According to DFT-r2SCAN, VCoPtPd(100) (space group I-4m2) (5.6 Å film) (remark: doubtful: the cells may be in different spin or electronic states, so their differences needn't come from the stated change) has a N(E) within ~0.2 eV of EF of 0.940 states/eV per atom, a spin polarization near the Fermi level of -2.62 % and a largest local magnetic moment (spin contribution) of 1.925 μ_B.
At the DFT-PBEsol level, In3Te(11-20) (space group R-3m) (8.2 Å film) shows a N(E) within ~0.2 eV of EF of 0.414 states/eV per atom.
According to DFT-HSE06, Y2GaTe (space group R-3m) has a N(E) within ~0.2 eV of EF of 0.305 states/eV per atom and a mean Fermi velocity ⟨vF⟩ of 6.808 10⁵ m/s.
At the vdW-DF-C09 level, PtCu3Zn(100) (space group C2/m) (8.2 Å film) shows a N(E) within ~0.2 eV of EF of 0.332 states/eV per atom.
At the SG4 level, Ca5AuZn4(110) (space group P4/mmm) (5.1 Å film) shows a N(E) within ~0.2 eV of EF of 0.639 states/eV per atom.
According to DFT-HSE06, BaPtZn (space group P63/mmc) has a N(E) within ~0.2 eV of EF of 0.359 states/eV per atom.
According to DFT-r2SCAN, Au2AgZn(110) (space group P4/mmm) (6.3 Å film) (remark: doubtful) has a N(E) within ~0.2 eV of EF of 0.265 states/eV per atom.
According to DFT-PBEsol, the (10-10) surface of HfN (space group P63/mmc) (5.4 Å film) (remark: doubtful: the average over energy may be far from the value at the Fermi level itself, and can even change the other way) has a N(E) within ~0.2 eV of EF of 0.490 states/eV per atom.